ZrSiO4 in I41/amd, F on O's site next to La on Zr's site, charge +1, spin 1/2, about C1 symmetry, nucleus: Si with 4 O at 1.61 to 1.66 Å, 2.87 Å from the atom with the most spin by PBEsol on HSE06 geometries (remark: the defect's images may have set the spin's place; the isotropic part lacks core polarization) → ²⁹Si isotropic hyperfine coupling constant 11.2 MHz, ²⁹Si dipolar hyperfine coupling T (A∥ = a_iso + 2T) -0.47 MHz
Si(CH3)2 adsorbed on Al/Cu-terminated η2-CuAl(001) (axes b < c < a) by RPBE//rev-vdW-DF2 (remark: the same calculation in rev-vdW-DF2 missed its lab check) → E_f [CH4(g)/SiH4(g)/H2(g) reference] 0.75 eV
β-Si3N4(0001) functionalized with NH2 at 6.0/nm² and NH at 6.0/nm², band of the C-C stretch of CH3 bonded to C (mixed with the Si-N stretch of NH bonded to Hf and Si; N-C stretch of CH2 bonded to C and N; the lower in wavenumber of 2 such; one mode per cell) at the reacting site before the step N-Hf(NH2)(NEtMe)2* + NH3 → N-Hf(NH2)2(NEtMe)* + HNEtMe (earlier: Hf(NEtMe)4 binds at N-H and loses NEtMe as HNEtMe, then NH3 replaces the grafted group's NEtMe with NH2, releasing HNEtMe), 1.5 nm² cell by PBEsol (remark: not checked against measurements; rough, from few k-points) → infrared band strength per cell, summed over the two in-plane axes 51 km/mol
amorphous In-Ga-Zn oxide (In:Ga:Zn = 1:2:1), Zn atom (bonded to 4 O; 3.20 Å from the defect) at an O vacancy holding one H (charge +1; as H on metal; the missing O was bonded to 2 Ga and 1 Zn; nearest metals Ga at 1.7 Å, Zn at 2.2 Å, Ga at 2.9 Å, Ga at 3.0 Å and Zn at 3.3 Å) by r2SCAN (remark: not checked against measurements; a learned potential made the glass; includes a lasting rearrangement of the glass; without the cell's charged background, about 0.2 eV higher per unit of positive charge; with the core hole its sign may differ) → initial-state chemical shift of the Zn 1s binding energy from its mean in the defect-free film 0.13 eV, Zn 1s BE shift (initial state only, same atom, defective minus pristine) 0.46 eV